DFT results

Calculations on those unreacted O-H bonds that were held in place (4 per cell) around the step O-HfCl3* + NH3 → O-HfCl2(NH2)* + HCl (earlier: HfCl4 binds at O-H and loses Cl as HCl) on low-cristobalite SiO2(101) (single-silanol coverage: 4.9 nm⁻²) (cell area 1.6 nm²) with finite-field PBEsol (remark: not checked against measurements; another conformer than in r2SCAN+rVV10; each bond is taken as a local mode) yield a total integrated IR intensity of their stretching bands before the step (out-of-plane polarization) of 161 km/mol.